DFT results

Q: What does r2SCAN+rVV10 give for HfO2 (monoclinic, P21/c) (in-plane cell vectors of the polar phase's (001) plane scaled by +1% biaxial strain, own orientation of lowest energy) (remark: not checked against measurements)?
A: The energy relative to the polar Pca21 film is -42.3 meV per formula unit.